Computed values

Calculations on a tantalum-for-strontium substitution (17-fold site) in Zn11Sr3 (space group Immm, #71) (16.7% Ta-doped) with MS-PBEl yield a density of states N(E) averaged over approximately EF ± 0.4 eV of 0.376 states/eV per atom.
Calculations on a bismuth-for-titanium substitution (6-fold site) in CoTi2 (space group Fd-3m, #227) (1/16 substitution) with r²SCAN yield a lattice parameter along the a axis of 11.26 Å, a doped-site bond distance d_avg, averaged over the 6 nearest neighbours of 2.644 Å and a lattice volume change on a per-atom basis of 2.641 %.
With r²SCAN, we obtain for Cd7Al5Mn2 (space group C2, #5) a volume per atom of 19 Å³ per atom.
Calculations on Hf2Pt9Zn (space group P4/mmm) with SCAN+rVV10 yield a density of states N(E) averaged over approximately EF ± 0.4 eV of 0.453 states/eV per atom.
Calculations on an antimony-for-copper substitution (site 1 of 2) in Cu3Ba2O4Br2 (space group Fmmm, #69) (1/9 substitution) with SOGGA (remark: doubtful: it includes the strain energy of another functional's geometry) yield an energy of substitution of -2.0 eV.
Calculations on a neutral palladium antisite on the tin site in SnAgPd2 (space group P4/mmm, #123) (32-atom simulation cell) with r²SCAN (remark: doubtful: it relaxed to a cell whose proportions differ from the given one's by over 8%) yield a density of states N(E) averaged over approximately EF ± 0.4 eV of 0.389 states/eV per atom.
Calculations on the (100) face of TaTi2Ge2 (space group P4/mbm, #127) (film 10.2 angstroms in thickness) with HSE03+SOC yield a theoretical E_gap of 0.0 eV.
With r²SCAN, we obtain for a lithium-for-magnesium substitution in Bi2MgSrCs2 (space group P-4m2, #115) (1/4 substitution) a lattice parameter along the a axis of 5.441 Å, a unit-cell edge length c of 9.093 Å, a doped-site bond distance d_avg, averaged over the 4 nearest neighbours of 3.340 Å and a lattice volume change on a per-atom basis of 0.886 %.
Calculations on a neutral gallium antisite on the lanthanum site in Ga4InPt3La2 (space group P-4m2, #115) (30-atom supercell, elemental reference states) with MACE-MPA-0 (machine-learned potential) yield a ΔEf of 3.5 eV.
With r²SCAN, we obtain for Bi2MnMgS4Cl2 (space group C2/m, #12) (remark: not the ground state) a conduction-band effective mass of 0.50 m_0.
Calculations on the (11-20) face of CuGePS (space group R3m, #160) (film 9.3 angstroms in thickness) with r²SCAN+rVV10+SOC yield a conduction band minimum below the vacuum level of 4.8 eV.
Calculations on WMoRh2O10 (space group Pmm2, #25) with r²SCAN (remark: doubtful) yield a magnetization M of 0.1 μ_B/atom.